Calculations on C10H10Br2N2Pd [C2/m, no. 12] with hybrid DFT (HSE06) yield a calculated band-gap energy of 3.45 eV.